Computed values

Crystal & System & Functional & Remark & Oxygen-17 quadrupolar coupling C_Q [MHz] & Quadrupolar asymmetry \\
\hline
a-InGaZnO$_4$ (low density, 5.24 g/cc) & O atom (bonded to 2 In, 1 Ga and 1 Zn; 2.82 Å from the defect) at interstitial H (charge +1; as a hydroxyl; nearest metals Ga at 2.5 Å, Zn at 2.7 Å, In at 2.9 Å, Ga at 3.0 Å and In at 3.0 Å) & r²SCAN & such values missed their lab check; a learned potential made the glass & 2.47 & 0.54 \\